Calculated properties

Calculations on an Os atom occupying a Ga lattice site in InGaZnO4 (No. 10) (Ga and Zn ordered in rows, charge +2, spin 1/2, about Cs symmetry, nucleus: Os with 5 O at 1.82 to 2.06 Å, part of the defect and with the most spin) with DFT-HSE06 yield a local spin population from Voronoi analysis of 0.679 electrons, an atomic s spin population ρ_s (PAW sphere) of 0.036 electrons, a site-projected net spin of p character (PAW sphere) of 0.004 electrons, a d-projected spin magnetization within the atom's PAW sphere of 0.686 electrons and a f component of the site's PAW-sphere spin magnetisation of -0.005 electrons.
With r²SCAN on HSE06 geometries, we obtain for the As–C complex (As_Si–C_i) in 4H-SiC (No. 186) (4H polytype, charge 0, spin 1/2, on the hexagonal site of Si, about Cs symmetry, nucleus: C with 1 C at 1.40 Å, 1 As at 1.77 Å and 3 Si at 1.98 to 2.22 Å, part of the defect and with the most spin) a local spin population from Voronoi analysis of 0.489 electrons.
With PBEsol on HSE06 geometries, we obtain for the C–vacancy complex (C_N–Vac_N) in wurtzite AlN (No. 186) (charge +1, spin 1/2, about Cs symmetry, nucleus: Al with 4 N at 1.87 to 1.91 Å, 2.98 Å from the atom with the most spin, mean of 2 alike) a local spin population from Voronoi analysis of 0.003 electrons.
With DD-PBE0 on HSE06 geometries, we obtain for B in an interstitial position in Si-I (charge 0, spin 1/2, about Cs symmetry, nucleus: Si with 4 Si at 2.32 to 2.38 Å, 4.58 Å from the atom with the most spin) (remark: this charge is never the stable one) a local spin population from Voronoi analysis of 0.035 electrons.
With r²SCAN on HSE06 geometries, we obtain for H in an interstitial position in zinc blende GaP (charge 0, spin 1/2, about C3v symmetry, nucleus: P with 4 Ga at 2.36 to 2.37 Å, 2.37 Å from the atom with the most spin, mean of 3 alike) (remark: this charge is never the stable one) a local spin population from Voronoi analysis of 0.042 electrons.
Calculations on a Cr atom occupying a Si lattice site in β-Si3N4 (charge +1, spin 1/2, about Cs symmetry, nucleus: Cr with 4 N at 1.77 to 1.79 Å, part of the defect and with the most spin) with PBEsol on HSE06 geometries yield a local spin population from Voronoi analysis of 0.970 electrons.
With r²SCAN on HSE06 geometries, we obtain for C in an interstitial position in monoclinic ZrO2 (No. 14) (charge +3, spin 1/2, about C1 symmetry, nucleus: Zr with 7 O at 2.03 to 2.25 Å and 1 C at 2.65 Å, 2.65 Å from the atom with the most spin) (remark: this charge is never the stable one) a local spin population from Voronoi analysis of 0.009 electrons.
Calculations on Mn on Ga's site in wurtzite GaN (P63mc) (charge -1, spin 5/2, about C3v symmetry, nucleus: Mn with 4 N at 2.07 to 2.08 Å, part of the defect and with the most spin) with DFT-HSE06 yield a local spin population from Voronoi analysis of 4.565 electrons, an atomic s spin population ρ_s (PAW sphere) of 0.028 electrons, a site-projected net spin of p character (PAW sphere) of 0.072 electrons and a d-projected spin magnetization within the atom's PAW sphere of 4.302 electrons.